Bi$_{3}$AsTe$_{3}$S$_{3}$ (space group R3m); r2SCAN+rVV10; gap slope with pressure 36.0 meV/GPa; calculated gap slope with log volume -1.09 eV; calculated least direct gap slope with log volume 0.83 eV; hydrostatic bulk modulus 30.3 GPa